Compound, Space group, Theory, Result
AlKSbH, "R3m, rhombohedral", AK13, harmonic mean of the directional hole effective masses 0.327 m0
Al₂CuPSe₂, "I4̄m2, tetragonal", PBEsol, harmonic mean of the directional hole effective masses 0.409 m0; shear modulus (VRH average) 33.04 GPa; aggregate Young's modulus Y (VRH) 86.87 GPa; elastic tensor component C11 133.2 GPa; elastic tensor component C12 39.94 GPa